Computed values

optB86b-vdW on r²SCAN geometries run on AlSc in Pm-3m, tantalum-for-aluminum substitution (TaAl) (remark: not checked against measurements) finished: heat of solution of tantalum (references: bulk Ta and bulk Al) = 0.64 eV